First-principles data

optB88-vdW predicts that HfSnSe4 in P-3m1 (+2% biaxial strain in the (0001) plane) has a strain-induced change in total energy of 7.997 meV/atom and a mean in-plane stress σ_∥ (positive = tensile) of 2.327 GPa.